Crystal; Space group; Functional; Result
SrCaCuO3; Imm2, #44; r2SCAN; "m_e* (DOS) 4.9 m_e; CB effective density of states at 300 K 2.8e+20 cm⁻³; energy difference from the first conduction band to the next with the same spin 1.33 eV; m_h 0.79 m_e; density-of-states mass m_d* for holes 3.2 m_e; effective density of states in the valence band at 300 K 1.4e+20 cm⁻³"
Ca2Pt2Au; Immm, #71; r2SCAN; mean atomic volume 21.4 A^3/atom